Calculated properties

Compound; Space group; System; Theory; Remark; Result
O-deficient site (V_O) with added N close to the a-Al2O3/a-InGaZnO4 interface; -; 0.6 Å into the amorphous Al2O3 from interface 1; DFT (r2SCAN); "one site in one model; shallow levels aren't counted; the passivant doesn't stay bonded at the defect; includes a wider rearrangement of the stack; a more oxidized form may be more stable; its depth differs with its charge"; stable charge with the Fermi level at the VBM of amorphous InGaZnO4 5 e
loss of one Cl atom from adsorbed Si2Cl6 to the Co/Si-terminated CoSi2(110) surface, leaving SiCl2SiCl3* and Cl*; -; -; harmonic transition-state theory on RPBE//rev-vdW-DF2; "DFT didn't follow the whole path; the reactant is unbound in this method, so this means little"; "log10 of the forward rate constant in s⁻¹ (200 °C) 5.2; log10 of the forward rate constant in s⁻¹ (300 °C) 6.4; log10 of the forward rate constant in s⁻¹ (400 °C) 7.2"
gaseous IrCp(CO)(NCMe); -; name: (acetonitrile)(carbonyl)(cyclopentadienyl)iridium; ωB97M-V//ωB97X-D3(BJ); not checked against measurements; "vertical ionization energy 7.44 eV; adiabatic ionization energy (the cation is rearranged) 6.10 eV; anion vertical detachment energy 2.22 eV"
anatase TiO2; I41/amd; interstitial Ar, in the lowest form on its migration path; hybrid DFT (HSE06); "a rival form or path lies close; not checked against measurements"; relaxation volume (charge 0) 10.9 Å³
amorphous In-Ga oxide (In:Ga = 1:1); -; "O atom (bonded to 3 In and 1 Ga; 3.34 Å from the defect) at an O vacancy (charge 0; the missing O was bonded to 1 In and 2 Ga; nearest metals Ga at 1.5 Å, In at 1.6 Å, Ga at 2.6 Å, Ga at 3.3 Å and In at 3.4 Å)"; DFT (r2SCAN); "not checked against measurements; a learned potential made the glass; with the core hole its sign may differ"; "initial-state O 1s binding-energy shift (relative to its element's mean in the defect-free film) 0.00 eV; initial-state O 1s binding-energy shift (relative to the same atom without the defect) -0.26 eV"
α-cristobalite SiO2(101) slab terminated by 4.9 single Si–OH groups per nm² of surface; -; etch step (*O)3Si(NH2) + HF(g) + H2O(g) → (*O)3SiF + H2O(g) + NH3(g) (HF replacing NH2, with H2O as the proton's relay), 1.63 nm² cell; HSE06-D3(BJ)//r²SCAN+rVV10 with a CCSD(T) cluster correction; "r2SCAN+rVV10 missed its lab check on barriers; a higher saddle may lie on the way; a proton is already shared or passed in the adsorbed state; other bonds change too"; activation barrier (from the adsorbed state) 0.88 eV
4H-CSi; -; v_{Si}-Ga_{Si} associate, on the hexagonal site of Si and the hexagonal site of Si, net spin 1 μB at charge 0 and 2 μB at charge -1, in a metastable form at charge -1; HISS; "the same atoms are lower as another defect; may be a broken-symmetry spin state; the spin is unsure; the pair isn't bound at some charges; such barriers missed their lab check, and real ones can be far lower"; "classical capture barrier from the configuration-coordinate curves (hole capture at charge -1) 0.25 eV; Marcus capture barrier (hole capture at charge -1) 0.14 eV"
Si0.5Ge0.5(100)-p(2×2) (clean, asymmetric-dimer model); -; O atom (bonded to H and O, and to Si of the surface) of intact adsorbed H2O2, coverage 0.82 per nm²; HSE06 ΔSCF on r²SCAN+rVV10 geometries; "not checked against measurements; one random arrangement of the alloy; at best metastable, as a reacted form is lower; less sure, as electrons probably drifted into a level that the hole pulls down"; core-level O 1s binding-energy shift (relative to O bonded to H and O in gaseous H2O2) -1.25 eV
surface step AlH(CH3)2(ads) → AlH(CH3)(ads) + CH3(ads) on Al/Ni-terminated NiAl(110) with a preadsorbed CH2CHCH2 coverage of 3.2 nm⁻²; -; 0.94 nm² cell; r²SCAN+rVV10//rev-vdW-DF2; this method puts whole depositions too far uphill; reaction energy (each species adsorbed separately) 0.09 eV
hexagonal La2O3; P-3m1; Si on La's site next to Sr on La's site, charge 0, atom: Sr with 7 O at 2.41 to 2.90 Å, part of the defect; r²SCAN ΔSCF; such values missed their lab check, which had only other elements; "core-level Sr 3d binding-energy shift (relative to Sr on La's site at charge -1) 0.24 eV; initial-state part of the Sr 3d shift (relative to Sr on La's site at charge -1) 0.22 eV; final-state (screening) part of the Sr 3d shift (relative to Sr on La's site at charge -1) 0.02 eV"
Ge dangling bond back-bonded to two Ge and one O near the HfO2/Ge(001) interface; -; 0.4 Å into the Ge from interface 2, the lower (001) face of Ge against HfO2, total charge 0, reaction: Ge• + H2O → Ge-OH + H; hybrid DFT (HSE06); "one path at one site in one model; the released atom ends up bonded, not free; may include a change elsewhere in the stack; the climb out of an intermediate well exceeds this barrier; more than one step, with one saddle converged; not checked against measurements"; reverse barrier 0.32 eV
a-InGaZnO4 model prepared by cooling at 3 K/ps; -; O atom (neighbours Ga at 1.83 Å (which has 4 O), Zn at 2.01 Å (4 O), Zn at 2.05 Å (5 O), Zn at 2.30 Å (5 O)), defect-free, quenched sample 8, 1 eV broadening, energy scale calibrated to ZnO's measured peak; r²SCAN with a full core hole; "not checked against measurements; a learned potential made the glass"; "peak cross-section of the O K-edge absorption (1st of 4 peaks) 1.17 Mb; peak cross-section of the O K-edge absorption (2nd of 4 peaks) 0.93 Mb; peak cross-section of the O K-edge absorption (3rd of 4 peaks) 0.65 Mb; peak cross-section of the O K-edge absorption (4th of 4 peaks) 0.61 Mb"